Simulation summary

Crystal  System  Method  Remark  Result
an O vacancy with 2 N in place of 2 O beside it near the interface of amorphous HfO2 on amorphous SiO2  0.3 Å into the amorphous HfO2 from interface 1  HSE  one site in one model; involves a charge at which two N have bonded as N2 or its anion; the defect moves or rebonds away from this site; this method missed its lab check  a_iso (14N, atom with the most spin, q = +4) 28.3 MHz
Ga-vacancy defect near the interface of a pseudomorphically strained Al0.25Ga0.75N epilayer on GaN(0001)  1.6 Å into the Al0.25Ga0.75N from interface 1, the Ga face, (0001), of GaN against Al0.25Ga0.75N, at a site bonded to 4 N  HSE  one site in one model; this method missed its lab check  a_iso (14N, atom with the most spin, q = 0) 13.0 MHz
regular N atom (as a self-trapping site) near the interface of SiO2 on Si3N4  6.2 Å into the amorphous Si3N4 from interface 2, at a site bonded to 3 Si  HSE  one site in one model; the carrier is trapped on other atoms nearby; this method missed its lab check  a_iso (14N, atom with the most spin, q = +1) 31.2 MHz
Ga-site vacancy close to the HfO2/GaN(0001) interface  3.5 Å into the GaN from interface 1, the Ga face, (0001), of GaN against HfO2, at a site bonded to 4 N  HSE  one site in one model; this method missed its lab check  a_iso (14N, atom with the most spin, q = -1) 18.0 MHz